Simulation summary

Calculations on KNa2VSe4 [I-42m] with r²SCAN yield a volume of 29.4 Å³/atom.
With Stillinger-Weber (force field), we obtain for Cd₃Zn₃SeTe₅ [P3m1] (uniaxial strain ε = +1% along [0001]) a volume of 30.1 Å³/atom.
With r²SCAN, we obtain for K₃Ta₂BiO₉ [P3̄m1] (+2.25% isotropic strain within the (0001) plane) a volume of 13.6 Å³/atom.
Calculations on Tl₃InP₂Bi₂ [C2] with r²SCAN yield a volume of 33.2 Å³/atom.
With r²SCAN, we obtain for Rh₄Ni [C2/m] (remark: doubtful) a volume of 13.2 Å³/atom.
With MACE-MPA-0 (machine-learned potential), we obtain for PbLaLiSeTe₂ [Cmcm] a volume of 30.7 Å³/atom.
Calculations on FrKI₂ [R3̄m] (-3% isotropic strain within the (0001) plane) with BEEF-vdW yield a volume of 54.4 Å³/atom.
Calculations on La₂GaSn [Amm2] with GGA-PBEsol yield a volume of 29.0 Å³/atom.
Calculations on La6SbAs2Te3 [C2/m] with PET-MAD-S 1.6 (machine-learned potential) yield a volume of 32.7 Å³/atom.
Calculations on ZrNiCuIn [F4̄3m] with rSCAN yield a volume of 15.8 Å³/atom.
Calculations on AgScS₂ [P4̄m2] with GGA-PBEsol yield a volume of 23.1 Å³/atom.
With PET-MAD-S 1.6 (machine-learned potential), we obtain for Ag₃SO₄F [P4̄3m] (under 4 GPa pressure) a volume of 13.2 Å³/atom.